Simulation summary

| Formula | Symmetry | Case | Method | Remark | Result | expt. |
|---|---|---|---|---|---|---|
| hafnium silicate | Ima2 | -1% [100] uniaxial strain | DFT-PBE | - | longest distance from Hf to its first shell of neighbours 1.954 Å; mean transverse strain 0.291 % | - |
| BaSrAl7Ge | P4mm | - | DFT-PBE | - | calculated band gap 0.00 eV | - |
| AgZn | Pm-3m | in the unit cell of CuZn | DFT-PBE | - | bulk modulus 256 GPa | - |
| ordered Sn0.125Si0.875 | P-43m | - | PET-OMAD-S (machine-learned potential) | - | lowest optical phonon at the zone centre (negative if imaginary) 82.78 cm⁻¹ | - |
| Li3Mn4FeO8 | P-1 | - | DFT-r2SCAN | - | net magnetic moment 0.22 μB/atom | - |
| lithium hafnate | C2/c | - | DFT-PBEsol | - | formation energy -2.91 eV/atom | formation enthalpy -1774 kJ/mol (monoclinic, 298 K) |
| Pt3Hg3Ga2 | Pmm2 | - | PET-OMat-S (machine-learned potential) | doubtful: it relaxed to a cell whose proportions differ from the given one's by over 8% | volume 20.8 Å³/atom | - |
| W3Mo4 | Fmmm | biaxial ε∥ = -0.8%, (001) plane | DFT-PBE | - | volume 15.8 Å³/atom | - |
| MnFeCo3Ni3 | P-4m2 | - | vdW-DF2 | - | net magnetic moment 1.61 μB/atom | - |
| Li2AuSn | F-43m | in the unit cell of Li2AuGe | PET-MAD-S 1.6 (machine-learned potential) | - | shear modulus (Hill average) 37.75 GPa; Young's modulus (Hill average) 102.3 GPa; elastic constant C11 136.4 GPa; elastic constant C12 108.4 GPa; elastic constant C44 71.45 GPa; Poisson's ratio (Hill average) 0.355 | - |
| Mn2Ni4InGa | R-3m | -1.2% [1-100] uniaxial strain | PET-OMat-S (machine-learned potential) | - | volume 12.9 Å³/atom | - |
| zinc-blende CdSe | F-43m | at 8 GPa | DFT-PBEsol | without LO-TO splitting | highest zone-center phonon frequency 204 cm-1 | CdSe (zincblende, F-43m) at ambient pressure: zone-centre TO phonon 169 cm⁻¹ (300 K) |
| HgBe2S3 | P63mc | - | DFT-r2SCAN | doubtful: it includes the strain energy of another functional's geometry | formation energy -0.75 eV/atom | - |
| ZrNbCN | P4/mmm | - | DFT-PBEsol | - | density of states within about 0.2 eV of the Fermi level 0.359 states/eV per atom; mean Fermi velocity 7.824 10⁵ m/s; shear modulus (Hill average) 186.3 GPa; Young's modulus (Hill average) 460.2 GPa; elastic constant C11 546.0 GPa; elastic constant C12 239.3 GPa | - |
| IrPtNiAl3 | P4mm | - | DFT-PBEsol | - | resistivity times mean free path, ρλ (along c) 15.30 10⁻¹⁶ Ω m² | - |
| Zn2Ga3AlO8 | R-3m | - | DFT-PBE | - | calculated smallest direct gap 2.999 eV | - |